Computed values

Ag₃Cu₃Bi₂ in #25, (001) biaxial strain, ε = +3%; DFT-PBE; longest distance from Ag to its first shell of neighbours 3.161 Å; strain normal to the (001) plane -5.325 %
AgAu₃Cu₂Sn₂ in #6, (001) biaxial strain, ε = -1.5%; DFT-PBE; longest distance from Ag to its first shell of neighbours 3.094 Å; strain normal to the (001) plane 2.423 %
Mo₅Ag in #10, -1% uniaxial strain parallel to [001]; DFT-PBE; longest distance from Ag to its first shell of neighbours 3.264 Å; mean transverse strain 0.364 %
PdAg₂ZnAl₄ in #38, (010) biaxial strain, ε = -1.6%; DFT-PBEsol; longest distance from Ag to its first shell of neighbours 3.049 Å; strain normal to the (010) plane 3.139 %
AgCuAs₂S₂ in #31, -1.5% uniaxial strain parallel to [100]; DFT-PBEsol; longest distance from Ag to its first shell of neighbours 2.520 Å; mean transverse strain 0.465 %
AgCuAl₂ in #25; DFT-r2SCAN; longest distance from Ag to its first shell of neighbours 2.864 Å
LiAgGeO₃ in #25, +0.5% uniaxial strain parallel to [001]; DFT-PBE; longest distance from Ag to its first shell of neighbours 2.509 Å; mean transverse strain -0.090 %
LiAgF₄ in #14, +3% uniaxial strain parallel to [100]; DFT-PBEsol; longest distance from Ag to its first shell of neighbours 1.931 Å; mean transverse strain -0.954 %
AgAlO2 in Pna21, -2.4% biaxial strain in the (010) plane; DFT-PBEsol; longest distance from Ag to its first shell of neighbours 2.454 Å; strain normal to the (010) plane 2.814 %
KAg3Se2 in C2/m, -1.5% biaxial strain in the (010) plane; DFT-r2SCAN; longest distance from Ag to its first shell of neighbours 3.240 Å; strain normal to the (010) plane 1.159 %
Ag2O3 in Fdd2, -1% uniaxial strain along [001]; DFT-PBEsol; longest distance from Ag to its first shell of neighbours 2.037 Å; mean transverse strain 0.291 %
AgCuCd in Imma, -1.5% uniaxial strain along [001]; DFT-PBEsol; longest distance from Ag to its first shell of neighbours 3.048 Å; mean transverse strain 0.683 %
Ag₃AuCu₂Sn₂ in #38, pressure: 15 GPa; DFT-PBEsol; longest distance from Ag to its first shell of neighbours 2.876 Å; change in volume -9.762 %
Ag₆STeI₂ in #5, -0.75% uniaxial strain parallel to [001]; DFT-PBE; longest distance from Ag to its first shell of neighbours 3.056 Å; mean transverse strain 0.359 %
W3Ag in P2/m, -0.5% biaxial strain in the (001) plane; DFT-PBE; longest distance from Ag to its first shell of neighbours 3.288 Å; strain normal to the (001) plane 0.655 %
Ag₂As₂S₃Te₃ in #8, (001) biaxial strain, ε = +0.5%; DFT-PBE; longest distance from Ag to its first shell of neighbours 3.067 Å; strain normal to the (001) plane -0.370 %
Ag₃Cu₃Sn₂ in #25, (001) biaxial strain, ε = -1%; DFT-PBEsol; longest distance from Ag to its first shell of neighbours 3.035 Å; strain normal to the (001) plane 1.475 %
Ag3Zn3Sn2 in Pmm2; DFT-PBE; longest distance from Ag to its first shell of neighbours 3.343 Å
Au7Ag in Pmmm, +0.75% uniaxial strain along [001]; DFT-PBEsol; longest distance from Ag to its first shell of neighbours 2.885 Å
α-silver orthovanadate, (001) biaxial strain, ε = -1.5%; DFT-r2SCAN (remark: doubtful: two programs disagree under PBEsol); longest distance from Ag to its first shell of neighbours 2.421 Å
AgCrSeTe in #160, pressure: 2 GPa; DFT-PBEsol (remark: doubtful); longest distance from Ag to its first shell of neighbours 2.796 Å